First-principles data

| crystal | space group | system | theory | remark | result |
|---|---|---|---|---|---|
| ordered GaTe0.5Se0.5 | P63mc | Sb substitutional on Te (Sb(Te)), biaxial ε_∥ = +0.8% on (0001), 25% Sb | rev-vdW-DF2 | - | lattice parameter a 3.987 Å; unit-cell parameter c 16.29 Å; average distance from the dopant site to its 3 nearest neighbors 2.725 Å; ΔV/V (per-atom volumes) -0.558 % |
| TaIrGe | F-43m | (110) surface, 10.5 Å film | r2SCAN | - | vacuum work function 4.45 eV |
| Sr2Fe2OSe2F2 | I4/mmm | (100) face, 6.0 Å thick film | HSEsol | - | largest on-site spin moment 3.344 Bohr magnetons |
| Ba2Cd2Sb3 | C2/m | Zn substitutional on Cd (Zn(Cd)) (site 1 of 2), on 1 of 8 sublattice sites | HSE12 | - | calculated largest spacing between adjacent energy levels near the Fermi level 0.634 eV; calculated E_gap (HOMO-LUMO) 0.634 eV |
| Ti2Ta3NbMn6 | I4mm | - | MACE-MPA-0 (machine-learned potential) | - | v_t (polycrystal) 3.039 km s⁻¹; Debye temperature Θ_D from the average sound velocity 420.1 K |
| MgCdGe2P4 | I-4 | - | r2SCAN | - | lattice parameter a 5.758 Å; unit-cell parameter c 10.73 Å |
| TiWB2 | Pmc21 | neutral interstitial B (B(i)), calculated in a cell of 32 atoms | r2SCAN+SOC | - | density of states N(E) averaged over approximately E_F ± 0.4 eV 0.217 states/eV per atom |
| ZrCo6Si6 | P6/mmm | - | PBEsol | - | softest optical mode frequency at q = 0 (negative if unstable) -97.39 cm-1 |
| ZnMoO4 | P2/c | Sb substitutional on Mo (Sb(Mo)), on 1 of 4 sublattice sites | r2SCAN | - | net magnetic moment of the simulation cell (spin only) 1 Bohr magnetons; largest on-site spin moment 0.204 Bohr magnetons |
| Sc2BiTe | R-3m | neutral Bi vacancy (V(Bi)), 28-atom supercell, elemental reference states | SCAN | doubtful: it includes the strain energy of another functional's geometry | energy of formation 3.11 eV |
| Sc2NiAl4Si2 | I4/mmm | (001) surface, 9.3 Å film | LDA | - | vacuum work function 3.50 eV |
| CoNiCu2 | R-3m | - | EAM (force field) | without LO-TO splitting | highest-frequency Γ mode without LO–TO splitting 303 cm-1 |